Crystal & Space group & System & Method & Result & measured \\
\hline
tetragonal platinous sulfide & - & +1.5% isotropic strain within the (001) plane & DFT (PBEsol) & cell length a 3.527 Å; lattice constant c 5.991 Å; density 10.12 g cm⁻³; mean NN distance 2.314 Å; shortest bond length from Pt to its first coordination sphere 2.314 Å; maximum first-shell bond length around platinum 2.314 Å & unstrained PtS (cooperite, P42/mmc): density 10.2 g/cm³ (calculated from X-ray cell); unstrained PtS (tetragonal, B17, P42/mmc): a = 3.469, c = 6.109 Å \\
GaAlInB5N8 & Pm & -0.75% biaxial strain in the (001) plane & DFT (PBEsol) & cell length a 4.731 Å; unit-cell edge length b 2.762 Å; lattice constant c 9.983 Å; density 4.807 g cm⁻³; mean NN distance 1.620 Å; shortest bond length from N to its first coordination sphere 1.450 Å & - \\